{"compound": "CsCl-type NiAl Σ3 (111)[1-10] symmetric tilt boundary with Co replacing Ni", "system": "7.04 solute atoms/nm²", "method": "r2SCAN + Landauer transport", "remark": "this method missed its lab check on pure metals' clean boundaries; what a magnetic solute adds depends strongly on the functional; the functionals differ on the solute's moment; may not be converged", "spin-up resistance-area product [fΩ m²]": 1.50, "RA of the spin-down channel alone [fΩ m²]": 3.76}
{"compound": "Mn solute at the fcc Ir Σ3 (111)[1-10] STGB (coherent twin)", "system": "substitutional (Ir replaced), solute loading 1.3 atoms per nm²", "method": "LDA + Landauer transport", "remark": "the same calculation in r2SCAN missed its lab check on pure metals' clean boundaries; what a magnetic solute adds depends strongly on the functional; may not be converged", "spin-up resistance-area product [fΩ m²]": 0.238, "RA of the spin-down channel alone [fΩ m²]": 0.342}
{"compound": "Ni solute at the fcc Rh Σ3 (111)[1-10] STGB (coherent twin)", "system": "substitutional (Rh replaced), solute loading 1.33 atoms per nm²", "method": "r2SCAN + Landauer transport", "remark": "this method missed its lab check on pure metals' clean boundaries; what a magnetic solute adds depends strongly on the functional; the functionals differ on the solute's moment; may not be converged", "spin-up resistance-area product [fΩ m²]": 0.272, "RA of the spin-down channel alone [fΩ m²]": 0.180}
{"compound": "Co-doped Σ3 (112)[1-10] symmetric tilt grain boundary of fcc Cu", "system": "substitutional (Cu replaced), solute loading 1.6 atoms per nm²", "method": "r2SCAN + Landauer transport", "remark": "this method missed its lab check on pure metals' clean boundaries; the solute hardly binds there; the solute's site lies off the boundary plane; the functionals differ widely on the added resistance; what a magnetic solute adds depends strongly on the functional; may not be converged", "spin-up resistance-area product [fΩ m²]": 0.211, "RA of the spin-down channel alone [fΩ m²]": 0.329}
{"compound": "Σ7 (0001) twist grain boundary in hcp Ti", "method": "PBEsol + Landauer transport", "remark": "the same calculation in r2SCAN missed its lab check; its magnetic state is unsure", "spin-up resistance-area product [fΩ m²]": 3.89, "RA of the spin-down channel alone [fΩ m²]": 3.89}
{"compound": "Mn at the symmetric tilt GB in hcp Ru with boundary plane (11-24) and tilt axis [1-100]", "system": "substitutional (Ru replaced), solute loading 3.1 atoms per nm²", "method": "LDA + Landauer transport", "remark": "the same calculation in r2SCAN missed its lab check on pure metals' clean boundaries; what a magnetic solute adds depends strongly on the functional; may not be converged", "spin-up resistance-area product [fΩ m²]": 1.29, "RA of the spin-down channel alone [fΩ m²]": 1.38}
{"compound": "L1₂ Al3Sc Σ11 (113)[1-10] symmetric tilt grain boundary with Ti replacing Al", "system": "1.81 solute atoms/nm²", "method": "LDA + Landauer transport", "remark": "the same calculation in r2SCAN missed its lab check on pure metals' clean boundaries; the functionals differ widely on the added resistance; what a magnetic solute adds depends strongly on the functional; the functionals differ on the solute's moment; may not be converged; its magnetic state is unsure", "spin-up resistance-area product [fΩ m²]": 3.61, "RA of the spin-down channel alone [fΩ m²]": 3.61}